Simulation summary

Crystal & Space group & Functional & Density of states within about 0.4 eV of the Fermi level [states/eV per atom] \\
\hline
Ir3Ni5Si8 & Cm, #8 & TM & 0.233 \\